Ir2Sr (Fd-3m), [111] axis strained uniaxially by -3.6%
functional: DFT-LDA
remark: doubtful: the average over energy may be far from the value at the Fermi level itself, and can even change the other way
near-Fermi-level density of states (DOS, window half-width ≈ 0.2 eV): 1.069 states/eV per atom

PdPtSi2 (Pmc21), +3.6% (010) biaxial strain
functional: revPBE
near-Fermi-level density of states (DOS, window half-width ≈ 0.2 eV): 0.253 states/eV per atom